Computed values

O on N's site in a stack of monoclinic ZrO₂(010) between TiN(001) electrodes, topmost electrode plane facing the oxide at interface 1, 5 Ti ligands, N_s = 9.2×10¹³ cm⁻² | DFT (r2SCAN) (remark: one site in one model; not checked against measurements) | E_f(E_F,electrode) relative to molecular O₂ and molecular N₂ -2.23 eV
O vacancy in an O-enriched stack of monoclinic HfO₂(010) between Mo(110) electrodes, 5.6 extra O per nm², 6.8 angstrom from the electrode's outer atomic plane at interface no. 1, inside monoclinic HfO₂, bonding partners 4 Hf, 9.4×10¹³ per square centimetre | hybrid DFT (HSE06) (remark: one site in one model; not checked against measurements) | E_form (E_F = electrode Fermi level, μ referenced to molecular O₂) 6.47 eV | oxygen scavenging energy of this site, with the O ending as an interstitial in the electrode interior (negative = favorable) 5.97 eV | ΔE for O transfer from this site to the nearest interface (negative = exothermic) 2.79 eV
O vacancy in a stack of orthorhombic Hf0.5Zr0.5O2 between W(001) electrodes, site coordinated to 2 Hf and 1 W, 2.0 Å from the electrode's surface plane at interface 1, 7.5×10¹³ cm⁻² | DFT-PBEsol (remark: one site in one model; not checked against measurements) | E_form (E_F = electrode Fermi level, μ referenced to molecular O₂) 5.48 eV | oxygen scavenging energy of this site, with the O ending as an interstitial in the electrode interior (negative = favorable) 4.89 eV | ΔE for O transfer from this site to the nearest interface (negative = exothermic) 0.57 eV
H interstitial in a stack of amorphous HfO₂ between two TiN(111) electrodes with 5.2 more O per nm², 8.9 Å from the electrode surface plane at interface 1, inside amorphous HfO₂, 8.6×10¹³ cm⁻² | hybrid DFT (HSE06) (remark: one site in one model; the defect moves or rebonds away from this site; includes a wider rearrangement of the stack; includes a false magnetism of the electrode; far spins add noise; only one void was searched; not checked against measurements) | E_form (E_F = electrode Fermi level, μ referenced to molecular H₂) -1.88 eV
Al_Mo in Mo(110)/a-SiO2/Mo(110) (O excess of 1.8 nm⁻²), at interface 1, in the electrode monolayer next to the oxide, with 6 Mo–defect and 2 O–defect bonds, 8.9×10¹³ cm⁻² | hybrid DFT (HSE06) (remark: one site in one model; includes a wider rearrangement of the stack; a hybrid's energy for a metal is a doubtful reference; not checked against measurements) | formation energy at the electrode's Fermi level (against fcc Al and bcc Mo) -1.25 eV
fluorine on carbon's site in a stack of monoclinic HfO₂(001) sandwiched between Ti₃AlC(001) electrodes, in the electrode, 2.1 Å from interface 1, coordinated by 6 Ti, 7.5×10¹³ cm⁻² | hybrid DFT (HSE06) (remark: one site in one model; includes a wider rearrangement of the stack; its own relaxation would lower it; run without spin; not checked against measurements) | formation energy at the electrode's Fermi level (against F2 molecules and graphite) -0.41 eV
interstitial H in a stack of monoclinic HfO₂(001) sandwiched between TaC(001) electrodes, depth in electrode 3.8 Å (from interface 2), sheet density 7.5×10¹³ cm⁻² | hybrid DFT (HSE06) (remark: one site in one model; not checked against measurements) | E_form (E_F = electrode Fermi level, μ referenced to molecular H₂) 1.79 eV
interstitial O in a stack of orthorhombic Hf0.5Zr0.5O2 between TiN(111) electrodes with 5.6 more O per nm², depth in electrode 2.6 Å (from interface 1), sheet density 6.3×10¹³ cm⁻² | hybrid DFT (HSE06) (remark: one site in one model; run without spin; not checked against measurements) | E_form (E_F = electrode Fermi level, μ referenced to molecular O₂) 1.08 eV
Al on Hf's site in a stack of monoclinic HfO2(001) between TaN(001) electrodes, 8.8 Å from the electrode's outer plane at interface 2, in the monoclinic HfO2, at a site bonded to 7 O, 7.5×10¹³ per cm² | hybrid DFT (HSE06) (remark: one site in one model; far spins add noise; a hybrid's energy for a metal is a doubtful reference; not checked against measurements) | formation energy at the electrode's Fermi level, against fcc Al and hcp Hf 1.46 eV
N-for-O substitution in the Ru(0001)/a-SiO₂/Ru(0001) stack (excess O: 1.1 nm⁻²), in amorphous SiO₂, 6.9 Å from the outermost electrode layer at interface 1, site with 2 Si nearest neighbours, areal density 10.5×10¹³ cm⁻² | DFT (r2SCAN) (remark: one site in one model; not checked against measurements) | E_f(E_F,electrode) relative to molecular N₂ and molecular O₂ 4.98 eV
interstitial H in a stack of monoclinic HfO₂(010) sandwiched between Pt(111) electrodes, at interface 1, 1.7 Å away from the last atomic plane of the electrode, 9.4×10¹³ cm⁻² | DFT-PBEsol (remark: one site in one model; not checked against measurements) | E_form (E_F = electrode Fermi level, μ referenced to molecular H₂) -0.40 eV